First-principles data

With r2SCAN, we obtain for cubic Fe (space group Fm-3m) (remark: doubtful) a bulk modulus of 315 GPa. Experimentally, Fe (Im-3m) has a bulk modulus of 168.3 GPa (isothermal).
With HSE06, we obtain for elpasolite K2NaInF6 a density of 3.416 g/cm³, a mean distance to the nearest neighbour of 2.283 Å, a lattice constant a of 8.625 Å and a mean distance from K to its 12 nearest neighbours of 3.051 Å.
Calculations on rhombohedral ZnAl4As4S (space group R3m) with PBEsol (remark: without LO-TO splitting) yield a top optical phonon of 442 cm-1.
Calculations on rhombohedral Au (space group R-3m) with PBEsol yield a density of 19.22 g/cm³, a mean distance to the nearest neighbour of 2.877 Å, a lattice constant a of 2.877 Å, a lattice constant c of 21.36 Å and a mean distance from the Au site to its 12 nearest neighbours of 2.887 Å. In experiments on Au (native gold, Fm-3m), the density is 19.3 g/cm³.
With PBEsol, we obtain for trigonal AgInS2 (space group P3m1) an energy of formation of -0.35 eV/atom.
Calculations on tetragonal ZrTiAu (space group I4mm) with LDA yield an energy of formation of -0.41 eV/atom.
With PBEsol, we obtain for monoclinic In3AlNAs3 (space group Cm) a volume of 22.7 Å³/atom.
With SOGGA, we obtain for tetragonal NaCa2AsO (space group P4/mmm) an energy of formation of -1.64 eV/atom.
With MACE-MPA-0 (machine-learned potential), we obtain for rhombohedral Ba4CaS5 (space group R-3m) an elastic constant C44 of 31.34 GPa, a Poisson's ratio (Hill average) of 0.257, a longitudinal speed of sound in a polycrystal of 4.504 km/s, a transverse speed of sound in a polycrystal of 2.574 km/s and an elastic Debye temperature of 269.4 K.
Calculations on hexagonal YTlSSe (space group P-6m2) (uniaxial [0001] strain of -3.6%) with PET-MAD-S 1.6 (machine-learned potential) (remark: without LO-TO splitting) yield a top optical phonon of 275 cm-1.
Calculations on orthorhombic Al2S3 (space group Imm2) with SOGGA yield a volume of 21.0 Å³/atom.
With SevenNet-l3i5 (machine-learned potential), we obtain for K2GeF2Cl4 (space group I4/mmm) (remark: without LO-TO splitting) a top optical phonon of 542 cm-1.